[HISS] a Si vacancy near the interface of SiO2 on the polar faces of 4H-SiC, 0.7 Å into the 4H-SiC from interface 1, the Si face, (0001), of 4H-SiC against SiO2 (remark: one site in one model; one charge is only metastable; the same calculation in HSE06 missed its lab check): (-3/-4) charge transition level above the VBM of 4H-SiC = 3.98 eV